Simulation summary

Formula, Symmetry, System, Method, Remark, Result
Al, #225, "Cu_Al + H_i defect complex, 108-site supercell, 1.80 Å apart, sharing no host neighbours, H beside 3 Al", r²SCAN, -, nearest H–Al separation 1.88 Å
RuSi, Pm-3m, "free-standing 0.42 nm thick (111) film, 5 atomic layers, both faces Si-terminated", PBEsol + non-self-consistent spin-orbit coupling on rescaled r2SCAN geometries, -, Fermi-level DOS per atom 0.493 states/(eV atom)
neutral complex [CeF2(OH)(H2O)3] in water, -, "octahedral, doublet", B3LYP-D4/C-PCM with 12 explicit outer waters, -, av. Ce–F bond distance 2.258 Å; ⟨r(Ce–OOH)⟩ 2.358 Å; average Ce–OH₂ bond length 2.631 Å; count of donated hydrogen bonds to outer-sphere water 6; number of hydrogen bonds accepted from outer-sphere water molecules 6
AcOH/Co(0001) (clean surface), -, "coverage 1.19 per nm², intact", rev-vdW-DF2, the same calculation in r2SCAN+rVV10 missed its lab check, "adsorption energy, negative when adsorption is favourable -0.73 eV"
As in place of one Sc atom in the top plane of the Sc-terminated ScSi(010) surface, -, "axes c < a < b, As relaxes off the site", BEEF-vdW on rescaled rev-vdW-DF2 geometries, "the same calculation in rev-vdW-DF2 missed its lab check on pure metals; metastable, as the impurity lies over 1 eV lower away from the site", "ΔE_sub (As from AsH3(g) − 3/2 H2(g), Sc to Sc(s)) 0.99 eV; segregation energy E_seg with respect to the same type of site at a depth of 4.8 Å (negative if this site is favoured) -1.27 eV"
3C-SiC, F-43m, "Cd on Si's site, charge -2, no free-carrier scattering, 1e20 defects/cm³", HSE06 (partly with r2SCAN force constants) + T-matrix and Boltzmann transport, "the same calculation in r2SCAN missed its lab check on dopants that give free carriers; may not be converged in the phonon mesh; from a small supercell, whose images affect the defect strongly", "κL (300 K, defect mass perturbation only) 220 W/m-K"
"(benzene)(1,3-cyclohexadiene)ruthenium adsorbed on bare Cu2O(111)", -, "coverage 0.81 per nm², intact", r2SCAN+rVV10, "partly dissociated, with a bond stretched by over 18%", net QTAIM charge of the adsorbate 0.11 e; adsorbate-induced shift of the vacuum level -0.90 eV
hydroxyl-covered monoclinic ZrO2(-111) with a bridging OH density of 4.5 × 10¹⁴ cm⁻², -, "surface Zr atom (bonded to 6 O, and to O of the adsorbate; 1.6 Å below the adsorbate-free surface's top heavy atom) beside intact adsorbed Mo(CO)6, coverage 0.75 per nm²", r2SCAN ΔSCF on r2SCAN+rVV10 geometries, "its lab check passed, but had no case like this; its calibration, in a metal, may not carry over; less sure for a transition metal in a compound", "Zr 3d5/2 binding energy (referenced to the vacuum level of the adsorbate-free surface, calibrated to one measured line) 185.90 eV"
bare W(110), -, "bis(ethylcyclopentadienyl)ruthenium adsorbed on a full inhibitor layer of ethanol (bound by EtOH → C2H5O* + ½ H2; 6.7 per nm²), less one molecule per cell,, 1.48 nm² cell", optB88-vdW//r2SCAN+rVV10, not checked against measurements; the reference layer relaxed to a lower form, "adsorption energy of the intact molecule, negative when bound -0.75 eV"
N_O defect in a-In-Ga-Zn-O with a cation ratio of In:Ga:Zn = 10:1:1, -, "at an O site originally bonded to Zn at 2.03 Å, In at 2.13 Å, In at 2.16 Å, In at 2.37 Å", HSE, "a learned potential made the glass; not checked against measurements, and a related check on crystals missed; the RPA puts such levels lower in energy; one site in one model; includes a lasting rearrangement of the glass", (+/−) defect level below the bottom of the conduction band 0.44 eV
gas-phase reaction Si(NMe2)3(Me-amd) → Si(NMe2)2(Me-amd) + NMe2, -, "Me-amd: N,N'-dimethylacetamidinato", a collision-limit estimate on ωB97M-V//PBE0-D3(BJ), not checked against measurements, log10 of an upper bound on the high-pressure rate constant in s⁻¹ at 200 °C -19.2; log10 of an upper bound on the high-pressure rate constant in s⁻¹ at 300 °C -12.3; log10 of an upper bound on the high-pressure rate constant in s⁻¹ at 400 °C -7.4
amorphous carbon hydrogenated to 36 at.% H (model composition C96H54), -, one HF molecule, rev-vdW-DF2 on r2SCAN+rVV10 geometries, not checked against measurements; the glass is a bond-switching model, "median permeation activation energy EP (5 cells, maximum along the most favorable pathway through the glass, measured from the free gas) 0.75 eV; migration barrier from the lowest-energy site to the highest saddle point on the most favorable path through the glass, median across 5 simulation cells 1.22 eV"
near-interfacial O_i defect in an a-SiO2/a-InGaZnO4 stack, -, "2.9 Å into the amorphous InGaZnO4 from interface 2, bonded to 2 O + 1 Zn at charge +2, bonded to 1 In + 1 Si + 2 Zn at charge -2", HSE, one site in one model; a metastable level; includes a wider rearrangement of the stack; not converged with the cell's size; an unsure charge correction; its depth differs with its charge; this method missed its lab check; includes rebonding, "vertical transition level relative to the a-InGaZnO4 valence band maximum, q = -1 → -2 3.57 eV; E_rel (q: -1 → -2, after the vertical transition) 2.09 eV; vertical transition level relative to the a-InGaZnO4 valence band maximum, q = -2 → -1 0.10 eV; E_rel (q: -2 → -1, after the vertical transition) 1.39 eV; ΔQ (-1/-2) 13.8 amu^½ Å"
interstitial H near the interface of Al2O3 on GaN(0001), -, "5.1 Å into the amorphous Al2O3 from interface 1, the Ga face, (0001), of GaN against Al2O3, bonded to 1 O at charge +1, bonded to 1 Al at charge -1", HSE, one site in one model; shallow levels aren't counted; includes a wider rearrangement of the stack, thermodynamically stable charge state for EF at the GaN valence band maximum 1 e; charge state with the lowest formation energy for EF at the CBM of GaN -1 e
electron-attachment-induced fragmentation of vapor-phase PtOBr into PtO⁻ and neutral Br, -, -, B2GP-PLYP-D3(BJ)//ωB97X-D3(BJ), not checked against measurements; a ground state's spin is unsure, reaction threshold energy from thermochemistry at 0 K 0.56 eV
an O vacancy with added F near the interface of amorphous HfO2 on amorphous InGaZn4O7, -, 1.8 Å into the amorphous InGaZn4O7 from interface 1, HISS, one site in one model; shallow levels aren't counted, stable defect charge from VBM to CBM of amorphous InGaZn4O7 1 e
"CoSi2(111) (bare, Si-Co-Si termination)", -, "surface Si atom (bonded to 3 Co and 3 Si, and to N of the adsorbate; 0.1 Å below the adsorbate-free surface's top heavy atom) beside intact adsorbed NH2, coverage 0.91 per nm²", r2SCAN+rVV10, -, Si-Co bond length (min) 2.22 Å; longest Si–Co bond 2.34 Å; minimum bond distance r_min(Si–Si) 2.55 Å; longest Si–Si bond length 2.60 Å; d(Si–N_ads) 1.77 Å
"(Al, Ta) co-doped monoclinic Hf0.5Zr0.5O2 (P21/c) with 6.25% Al and 6.25% Ta on the cation sites", -, "stress-free, one quasi-random Hf14Zr14Al2Ta2O64 cell", r2SCAN+rVV10, not checked against measurements, calculated E_gap (counting any defect levels) 4.04 eV
InGaZnO4 in the amorphous state, -, "Zn atom (bonded to 4 O; 3.47 Å from the defect) at an O vacancy (charge +2; the missing O was bonded to 1 In, 2 Ga and 1 Zn; nearest metals In at 2.3 Å, Zn at 2.3 Å, Ga at 2.4 Å, Ga at 2.7 Å and Ga at 2.9 Å)", r²SCAN, "not checked against measurements; a learned potential made the glass; includes a lasting rearrangement of the glass; without the cell's charged background, about 0.2 eV higher per unit of positive charge; with the core hole its sign may differ", "initial-state ΔBE(Zn 1s) vs. the Zn mean in the defect-free film 0.08 eV; initial-state contribution to the Zn 1s binding energy shift, referenced to the same atom with no defect present -0.02 eV"
Ge2H6 adsorbed on hydroxylated α-cristobalite SiO2(101) with 4.9 single Si–OH groups per nm², -, "coverage 0.61 per nm², intact", RPBE-D3//r2SCAN+rVV10, the same calculation in r2SCAN+rVV10 missed its lab check, "adsorption energy, negative when adsorption is favourable -0.31 eV"
the gas-phase dissociative electron attachment e⁻ + MoFCl3 → MoCl3 + F⁻, -, -, r2SCAN-D4//ωB97X-D3(BJ), not checked against measurements, reaction threshold energy from thermochemistry at 0 K 1.58 eV
"thermal ALD of Ru on Ru(10-15) from RuCp2, then H2", -, "doses: 10 Pa for 2 s then 100 Pa for 10 s, with 5 s purges", a mean-field microkinetic model on RPBE//rev-vdW-DF2 (worse than guessing on published processes), "this model missed its lab check; every site acts as a step edge in the model; the precursor already loosens a ligand as it lands; the model has no sink for the precursor's carbon, so any that stays limits growth; no growth of Ru; that may be false, as this functional puts deposition too far uphill", net growth per cycle (GPC) of Ru at 100 °C 0.00 atoms/nm²
isolated neutral Sc–Tc diatomic system, -, "lowest electronic state found, relative to the separate atoms", scalar-relativistic Hartree-Fock, not checked against measurements, interaction energy at a separation of 2 Å 2.605 eV
vacant O site in amorphous In–Zn oxide (In:Zn = 1:3), -, mean over sites, HSE06 + transition-state theory with r2SCAN prefactors, a learned potential made the glass; not checked against measurements, "log10 rate constant (s⁻¹) at 100 °C for the lowest-barrier vacancy migration step, q = +2 5.4; log10 rate constant (s⁻¹) at 250 °C for the lowest-barrier vacancy migration step, q = +2 7.6; log10 rate constant (s⁻¹) at 400 °C for the lowest-barrier vacancy migration step, q = +2 8.8"
the gas-phase reaction GeH3(iBu) → GeH2 + isobutane, -, -, ωB97M-V//PBE0-D3(BJ), this method missed its lab check, "HTS − H_reactants at 298 K, single step 248.3 kJ/mol; Gibbs free energy of activation at 298 K and 1 bar (one step) 248 kJ/mol; Gibbs free energy of activation at 500 K and 1 bar (one step) 248 kJ/mol; Gibbs free energy of activation at 700 K and 1 bar (one step) 247 kJ/mol"
calcium fluoride (CaF2), #225, B substitutional on F (BF), r²SCAN, this charge state isn't settled, "nearest-neighbour distance dNN of B (neighbour: F), charge 0 1.57 Å; off-center distance of the B dopant, charge state 0 0.58 Å; nearest-neighbour distance dNN of B (neighbour: Ca), charge -2 2.32 Å; off-center distance of the B dopant, charge state -2 0.46 Å; nearest-neighbour distance dNN of B (neighbour: Ca), charge -4 2.37 Å; off-center distance of the B dopant, charge state -4 0.93 Å"
molybdenum silicide (Mo3Si), #223, -, GGA-PBEsol, not checked against measurements, "unbound Schottky defect formation energy per f.u. 9.40 eV; formation energy of a well-separated antisite pair 3.65 eV; molybdenum vacancy-interstitial pair formation energy, defects far apart 9.88 eV"
isolated neutral N–Cr diatomic system, -, "lowest electronic state found, relative to the separate atoms", scalar-relativistic MP2, not checked against measurements, interaction energy at a separation of 0.35 Å 999.5 eV; interaction energy at a separation of 0.4 Å 720.6 eV; interaction energy at a separation of 0.45 Å 527.8 eV; interaction energy at a separation of 0.5 Å 385.5 eV; interaction energy at a separation of 0.6 Å 205.2 eV; interaction energy at a separation of 0.7 Å 107.9 eV
substitutional Zn at a site 1.2 Å below the Rh(110) surface, -, -, BEEF-vdW on rescaled rev-vdW-DF2 geometries, the same calculation in rev-vdW-DF2 missed its lab check on pure metals, "ΔE_sub (Zn from Zn(s), Rh to Rh(s)) -0.76 eV; segregation energy E_seg with respect to the same type of site at a depth of 5.2 Å (negative if this site is favoured) -0.19 eV"
β-ZrF4(100) with one added ZrF4 unit, -, "ligand transfer F* + TiCl4 → Cl* + TiFCl3, which hands Cl to the added Zr atom (originally bonded to 6 F), 1.54 nm² cell", ωB97M-V//r2SCAN+rVV10, r2SCAN+rVV10 missed its lab check on barriers; a higher saddle may lie on the way; a lower path may exist; the saddle may be that of another motion, activation barrier relative to the adsorbed state 0.21 eV; transition state energy with respect to the separated reactants -0.94 eV; reverse barrier from an intermediate 0.09 eV; overall barrier including desorption (largest rise from any state to a later one) 1.21 eV
second transition state in the aqueous cleavage of the Si-O bond of Si(NHSiH3)(OSiH3)(OH)-OSiH3 (a cluster model of silicon oxynitride) by H3PO4, -, "3 further explicit waters, etchant at 1 mol/L, associative path; at this point: 2 H transfers", ωB97M-V/SMD//B3LYP-D4, -, Wiberg bond index (WBI) for the Si-O bond to the departing group 0.44; IAO charge on the central Si atom 1.86 e; IAO partial charge of the leaving oxygen atom -0.88 e
ordered Sc0.125Al0.875N, #8, "Cr substitutional on Al (CrAl), an ordered alloy, on the 2a site with 4 N neighbours at a mean 1.91 Å", HSE, less sure for a partly filled d or f shell; the host's gap may be too narrow; this method missed its lab check, (2+/+) defect level above the top of the valence band 0.54 eV; (2+/+) defect level below the bottom of the conduction band 4.84 eV; (+/0) defect level above the top of the valence band 2.41 eV; (+/0) defect level below the bottom of the conduction band 2.96 eV; (0/−) defect level above the top of the valence band 3.39 eV; (0/−) defect level below the bottom of the conduction band 1.98 eV